Computed values

## Tl4TmBi3S8 (R-3m)
HSE06 hybrid DFT results
remark: 4f levels left out
calculated VBM–CBM gap: 1.06 eV

## C$_{6}$H$_{4}$IN$_{3}$ (P2$_{1}$/c)
r2SCAN+rVV10 shifted to the HSE06 gap results
photon energy hν at the 1 per micron onset of direct absorption: 3.82 eV
calculated absorption onset relative to the band gap: 0.15 eV
photon energy hν at the 10 per micron onset of direct absorption: 3.95 eV
α$_{dir}$(589 nm): 0.00 per μm
theoretical maximum power conversion efficiency of a 0.5 μm thick solar cell from direct absorption: 0.2 %

## Y$_{4}$Pt$_{3}$Ga (Pmm2)
r2SCAN meta-GGA results
remark: metallic, and in good metals electrons carry most of the heat
K/G: 3.09
speed of sound (longitudinal): 3.90 km/s
shear-wave speed c$_{s}$: 1.85 km/s
Debye sound velocity v$_{D}$: 2.09 km/s
Debye temperature θ$_{D}$: 220 K
minimum lattice thermal conductivity: 0.53 W/m-K

## YCoCuGe$_{2}$ (I$\bar{4}$m2)
r2SCAN meta-GGA results
hyperbolic window width: 0.00 eV
average interband contribution to Im(ε) in the 800–2500 nm range: 24

## NaMnInBr4 (P21/m)
r2SCAN+U+rVV10 results
number of electrons in occupied 3d states per Mn atom: 5.2
manganese 3d band centre (filled states only, valence band top at zero): -3.44 eV
number of electrons in occupied 5s states per In atom: 2.0
indium 5s band centre (filled states only, valence band top at zero): -2.23 eV
number of electrons in occupied 5p states per In atom: 0.8
number of electrons in occupied 4p states per Br atom: 5.6

## Sc$_{4}$RhAl$_{12}$ (Im$\bar{3}$m)
r2SCAN meta-GGA results
CIELAB lightness: 81
a*: -2
CIE 1976 b* coordinate: 3
colour coordinate C* (CIELAB): 3

## caesium sulfamate (Pnma)
HSE06 hybrid DFT results
calculated VBM–CBM gap: 7.05 eV

## Cu$_{2}$MgTe$_{3}$ (P2$_{1}$/m)
r2SCAN+rVV10 results
reflectance dip wavelength: 460 nm
reflectance at the dip: 28 %

## Ba$_{3}$U$_{2}$O$_{7}$ (C2)
r2SCAN+U results
mean Ba Bader volume: 26.0 Å3
mean U Bader volume: 16.4 Å3
mean O Bader volume: 16.2 Å3

## La$_{6}$Co$_{2}$Ru (C2/m)
r2SCAN meta-GGA results
N(E$_{F}$): 0.73 per eV per atom

## SnAs$_{2}$Te$_{4}$ (R$\bar{3}$m)
r2SCAN shifted to the HSE06 gap + spin-orbit coupling results
real part of the refractive index at 589 nm with the electric field perpendicular to c: 4.07
refractive index n$_{c}$ at 589 nm: 4.58

## K$_{2}$CeUN$_{4}$ (P2/m)
r2SCAN meta-GGA results
splitting of the top two valence bands: 0.40 eV

## Sc$_{6}$Rh$_{2}$Al (Immm)
r2SCAN meta-GGA results
mean Sc Bader volume: 14.8 Å3
mean Rh Bader volume: 30.6 Å3
mean Al Bader volume: 36.1 Å3

## LiMgVO$_{4}$ (Cmcm)
r2SCAN shifted to the HSE06 gap results
photon energy hν at the 1 per micron onset of direct absorption: 5.23 eV
calculated absorption onset relative to the band gap: 0.16 eV
photon energy hν at the 10 per micron onset of direct absorption: 5.37 eV
α$_{dir}$(589 nm): 0.00 per μm
theoretical maximum power conversion efficiency of a 0.5 μm thick solar cell from direct absorption: 0.0 %

## RbRhF$_{4}$ (C2/c)
r2SCAN + spin-orbit coupling results
spin-splitting energy ΔE (VB): 0.00 meV
spin-splitting parameter α of the valence band: 0.00 eV Å
magnitude of the conduction-band spin splitting: 0.00 meV
conduction-band spin-splitting coefficient α: 0.00 eV Å

## full-Heusler ScPt$_{2}$Sn
r2SCAN meta-GGA results
number of electrons in occupied 3d states per Sc atom: 1.8
barycentre of the filled part of the Sc 3d band referenced to the Fermi energy: -3.12 eV
number of electrons in occupied 5d states per Pt atom: 9.1
barycentre of the filled part of the Pt 5d band referenced to the Fermi energy: -3.63 eV
number of electrons in occupied 5s states per Sn atom: 1.4
barycentre of the filled part of the Sn 5s band referenced to the Fermi energy: -8.55 eV

## LaTaNbIr$_{2}$ (I$\bar{4}$m2)
r2SCAN meta-GGA results
Im ε$_{inter}$ at ħω = 0.5 eV: 22
Im ε$_{inter}$ at ħω = 0.75 eV: 27
Im ε$_{inter}$ at ħω = 1 eV: 20
Im ε$_{inter}$ at ħω = 1.25 eV: 20
Im ε$_{inter}$ at ħω = 1.5 eV: 18
Im ε$_{inter}$ at ħω = 2 eV: 23

## MnAl$_{6}$ (Cmcm)
r2SCAN meta-GGA results
N(E$_{F}$): 0.30 per eV per atom

## FrNiI3 (P63/mmc)
r2SCAN+U+rVV10 results
calculated VBM–CBM gap: 1.84 eV

## Ti$_{3}$Pt$_{4}$Sb$_{4}$ (I$\bar{4}$2m)
r2SCAN meta-GGA results
pressure coefficient of the band gap dE_g/dP: 4.6 meV/GPa
calculated change in band gap per unit volumetric strain: -0.61 eV
calculated a$_{V}$ (lowest direct gap): -0.58 eV
bulk modulus: 134 GPa

## MgTi2C (P63/mmc)
r2SCAN meta-GGA results
bulk elastic modulus: 103 GPa

## Y$_{2}$AuIn$_{3}$ (Pmm2)
r2SCAN meta-GGA results
plasma frequency: 4.19 eV
rms Fermi velocity ⟨v_F²⟩^(1/2): 5.53 ×10⁵ m/s
resistivity–mean free path product (ρλ): 16.7 ×10⁻¹⁶ Ω m²
minimum unscreened plasma frequency: 3.62 eV
maximum plasma frequency: 4.97 eV
resistivity scaling figure of merit ρλ for the best axis: 12.2 ×10⁻¹⁶ Ω m²

## (HCl)(Cl$_{2}$) (P$\bar{1}$)
r2SCAN+rVV10 results
calculated smallest valence-to-conduction band separation at the same k-point: 2.89 eV

## CsPa$_{2}$O$_{6}$ (Fd$\bar{3}$m)
r2SCAN meta-GGA results
zz component of the Cs electric-field-gradient tensor in its principal axis system: 0.00 ×10²¹ V/m²
zz component of the O electric-field-gradient tensor in its principal axis system: 1.44 ×10²¹ V/m²
η of the EFG at O: 0.28
magnitude of the O quadrupole coupling constant: 0.891 MHz
highest NQR transition frequency for O: 0.263 MHz

## Ni$_{4}$PtZn$_{3}$ (Pmma)
r2SCAN meta-GGA results
magnetisation μ$_{0M}$: 0.060 T
spin polarization at the Fermi level: -25 %

## Ta$_{4}$NiSi (I422)
r2SCAN meta-GGA results
CIELAB lightness: 75
a*: 2
CIE 1976 b* coordinate: -1
colour coordinate C* (CIELAB): 2

## SiP$_{2}$Se$_{6}$ (R3)
r2SCAN+rVV10 results
pressure coefficient of the band gap dE_g/dP: 9.7 meV/GPa
calculated change in band gap per unit volumetric strain: -0.21 eV
calculated a$_{V}$ (lowest direct gap): 0.17 eV
bulk modulus: 21.7 GPa

## Ni$_{7}$Zn$_{3}$ (C2/m)
r2SCAN meta-GGA results
N(E$_{F}$): 0.60 per eV per atom

## Ag$_{7}$Zn$_{3}$Al$_{2}$ (P$\bar{1}$)
r2SCAN meta-GGA results
number of electrons in occupied 4d states per Ag atom: 9.8
barycentre of the filled part of the Ag 4d band referenced to the Fermi energy: -5.29 eV
number of electrons in occupied 3d states per Zn atom: 10
barycentre of the filled part of the Zn 3d band referenced to the Fermi energy: -7.83 eV
number of electrons in occupied 3p states per Al atom: 3.0
barycentre of the filled part of the Al 3p band referenced to the Fermi energy: -3.50 eV

## LiSc$_{3}$Pa$_{3}$S$_{8}$ (R$\bar{3}$m)
r2SCAN meta-GGA results
mean atomic volume: 20.5 Å3/atom

## Rb3LaAs2O6 (P-3m1)
r2SCAN shifted to the HSE06 gap results
long-wavelength limit of the optical refractive index n$_{∞}$: 1.79
high-frequency relative permittivity: 3.19
RI at 589 nm: 1.82
static electronic birefringence: 0.065
birefringence at 589 nm: 0.074
Abbe number: 30

## SiPF (P3m1)
r2SCAN+rVV10 results
mean net atomic charge of Si from Bader analysis: 2.51 e
mean net atomic charge of P from Bader analysis: -1.62 e
mean net atomic charge of F from Bader analysis: -0.89 e